Simulation summary

LAK on r²SCAN geometries gives a Ga atom (bonded to 4 O; to 5 O without the defect; 2.28 Å from the defect) at an O vacancy holding two H (charge +2; as one H on metal and a hydroxyl; the missing O was bonded to 2 In and 2 Ga; nearest metals Ga at 2.0 Å, In at 2.3 Å, Ga at 2.3 Å, In at 3.0 Å and In at 3.3 Å) in amorphous ternary oxide containing indium and gallium in a mole ratio of 1 to 1 (remark: such values missed their lab check; a learned potential made the glass; the sign means little, as η is near 1) a ⁷¹Ga quadrupolar coupling constant C_Q of 18.1 MHz.

HSE06 on r²SCAN geometries gives a Ga atom (bonded to 4 O; 3.48 Å from the defect) at interstitial H (charge -1; as H on metal; nearest metals Zn at 1.7 Å, Ga at 1.7 Å, Ga at 2.8 Å, Ga at 3.0 Å and Ga at 3.4 Å) in amorphous ternary oxide containing gallium and zinc in a mole ratio of 2 to 1 (remark: such values missed their lab check; a learned potential made the glass; usually not the lowest form at this charge) a ⁷¹Ga quadrupolar coupling constant C_Q of -18.2 MHz.

LAK on r²SCAN geometries gives a Ga atom (bonded to 4 O; 2.36 Å from the defect) at an O vacancy holding two H (charge 0; as two H on metals; the missing O was bonded to 1 In and 2 Ga; nearest metals Ga at 1.6 Å, Ga at 2.1 Å, In at 2.4 Å, Ga at 3.2 Å and Ga at 3.6 Å) in amorphous ternary oxide containing indium and gallium in a mole ratio of 1 to 5 (remark: such values missed their lab check; a learned potential made the glass) a ⁷¹Ga quadrupolar coupling constant C_Q of -17.5 MHz.

LAK on r²SCAN geometries predicts that a Ga atom (bonded to 5 O; 3.75 Å from the defect) at an O vacancy (charge +2; the missing O was bonded to 3 Ga; nearest metals Ga at 2.0 Å, Ga at 2.2 Å, Ga at 2.6 Å, Ga at 3.1 Å and Ga at 3.4 Å) in amorphous Ga<sub>2</sub>O<sub>3</sub> (a-Ga<sub>2</sub>O<sub>3</sub>) (remark: such values missed their lab check; a learned potential made the glass) has a ⁷¹Ga quadrupolar coupling constant C_Q of -19.9 MHz.

LAK on r²SCAN geometries gives a Ga atom (bonded to 5 O at 1.86 to 2.20 Å) in amorphous phase of In-Ga-Zn-O with 3:2:1 cation stoichiometry (no defects, quench #8) (remark: such values missed their lab check; a learned potential made the glass; the sign means little, as η is near 1) a ⁷¹Ga quadrupolar coupling constant C_Q of 3.3 MHz.

LAK on r²SCAN geometries gives a Ga atom (bonded to 5 O; 3.75 Å from the defect) at an O vacancy holding one H (charge +1; as H on metal; the missing O was bonded to 4 In; nearest metals In at 2.2 Å, In at 2.2 Å, In at 2.4 Å, In at 2.6 Å and In at 3.6 Å) in amorphous ternary oxide containing indium and gallium in a mole ratio of 2 to 1 (remark: such values missed their lab check; a learned potential made the glass) a ⁷¹Ga quadrupolar coupling constant C_Q of 11.9 MHz.

r2SCAN meta-GGA gives a Ga atom (bonded to 4 O; 3.50 Å from the defect) at interstitial H (charge -1; as a hydroxyl; nearest metals Zn at 2.3 Å, Zn at 2.4 Å, In at 2.4 Å, Zn at 2.5 Å and Ga at 3.3 Å) in amorphous phase of In-Ga-Zn-O with 2:1:2 cation stoichiometry (remark: such values missed their lab check; a learned potential made the glass; it may ionize in a larger cell; metals trap two of the electrons, and in HSE06 such forms are almost never as stable as charge +1) a ⁷¹Ga quadrupolar coupling constant C_Q of -11.1 MHz and an EFG asymmetry parameter η of 0.32.

r2SCAN meta-GGA predicts that a Ga atom (with a share of the trapped electrons; neighbours O at 1.87, 1.90 and 1.91 Å; nearest metal Ga at 2.65 Å; 1.56 Å from the defect) at an O vacancy (charge 0; the missing O was bonded to 3 Ga; nearest metals Ga at 1.5 Å, Ga at 1.6 Å, Ga at 2.2 Å, Ga at 3.1 Å and Zn at 3.5 Å) in amorphous Ga-Zn oxide (Ga:Zn = 5:1) (remark: such values missed their lab check; a learned potential made the glass) has a ⁷¹Ga quadrupolar coupling constant C_Q of -16.3 MHz and an EFG asymmetry parameter η of 0.68.